DFT results

PET-MAD-S 1.6 (machine-learned potential) gives ordered Cd<sub>0.75</sub>Hg<sub>0.25</sub>Se (No. 6) ((100) plane strained biaxially by -2.4%) an energy relative to the unstrained structure of 8.400 meV atom⁻¹ and an average in-plane stress (tensile positive) of -1.943 GPa.
r²SCAN gives Hf<sub>3</sub>NiN (No. 63) an average volume per atom of 15.5 Å³/atom.
r²SCAN+D3(BJ) predicts that SnGeSSe<sub>3</sub> (No. 156) has a formation energy from the elements of -0.31 eV per atom.
PET-OMAD-S (machine-learned potential) gives Nb8Al (I4/mmm) a bulk elastic modulus of 146 GPa.